Calculations on glassy Ge47Te23S30 with r²SCAN+rVV10 (remark: a learned potential made the glass) yield a density of 4.474 g/cm³, a Young's modulus of 30.0 GPa, a mean coordination of 2.94, a mean bond length of 2.490 Å and a formation energy of -0.0770 eV/atom. With r²SCAN+rVV10, we obtain for glassy Si0.95Zr0.05O1.333N0.444 (remark: a learned potential made the glass) a density of 2.578 g/cm³, a Young's modulus of 98.3 GPa, a mean coordination of the cations of 4.06, a mean bond length of 1.683 Å and a formation energy of -2.42 eV/atom.